crystal, case, functional, remark, "ε(+2/0) − E_VBM, a-Al2O3 [eV]", (+2/0) charge transition level below the CBM of amorphous Al2O3 [eV], "ε(+2/0) − E_VBM, a-SiO2 [eV]", (+2/0) charge transition level below the CBM of amorphous SiO2 [eV]
O vacancy near the amorphous Al2O3/amorphous SiO2 interface, "0.6 Å from interface 1 in a-Al2O3, coordinated by 1 Al and 1 Si", HSE06, one site in one model; a lower structure may be missing; this method missed its lab check, 2.65, 2.79, 3.17, 4.30